Task: estimate the PBEsol, from the optical spectrum result for Zr2CuP2 (P63/mmc) (wavelength: 633, thickness: 10).
Answer: plasma energy of the free electrons 4.70 eV

Q: What does r2SCAN, from the optical spectrum give for SrPd₂Cd₂ (#139) (wavelength: 633, thickness: 10)?
A: The plasma energy of the free electrons is 4.94 eV.

Q: What does r2SCAN, from the optical spectrum give for KCaBe₄As₄ (#65)?
A: The plasma energy of the free electrons is 3.72 eV.

Q: What does r2SCAN+rVV10, from the optical spectrum give for KCo2Se2 (I4/mmm)?
A: The plasma energy of the free electrons is 1.95 eV.

Task: estimate the PBEsol, from the optical spectrum result for Nb9C8 (P-31m) (wavelength: 633, thickness: 10).
Answer: plasma energy of the free electrons 3.57 eV

Q: What does r2SCAN, from the optical spectrum give for Li4Bi2Te (I4/mmm)?
A: The plasma energy of the free electrons is 5.03 eV.

Q: What does PBEsol, from the optical spectrum give for ordered Mg₁.₅Cd₁.₅Ag₆Al (#155) (wavelength: 633, thickness: 10)?
A: The plasma energy of the free electrons is 4.10 eV.

Task: estimate the r2SCAN, from the optical spectrum result for SrIn2 (P63/mmc).
Answer: plasma energy of the free electrons 1.64 eV

Q: What does r2SCAN+rVV10, from the optical spectrum give for Na₂InSn (#47)?
A: The plasma energy of the free electrons is 7.45 eV.

Task: estimate the r2SCAN, from the optical spectrum result for BaCu6As2 (P4/mmm).
Answer: plasma energy of the free electrons 4.45 eV

Q: What does r2SCAN+rVV10, from the optical spectrum give for CaSiH (#63)?
A: The plasma energy of the free electrons is 4.25 eV.

Q: What does PBEsol, from the optical spectrum give for Zr₂B (#164) (wavelength: 633, thickness: 10)?
A: The plasma energy of the free electrons is 4.16 eV.

Task: estimate the r2SCAN, from the optical spectrum result for LiSnBi (F-43m) (wavelength: 250, thickness: 10).
Answer: plasma energy of the free electrons 2.50 eV

Task: estimate the r2SCAN, from the optical spectrum result for NiSbS (P213).
Answer: plasma energy of the free electrons 2.47 eV

Q: What does r2SCAN+rVV10, from the optical spectrum give for Ba₂SrHg₂ (#127)?
A: The plasma energy of the free electrons is 2.66 eV.

Task: estimate the r2SCAN, from the optical spectrum result for LiAuBi (#216).
Answer: plasma energy of the free electrons 5.77 eV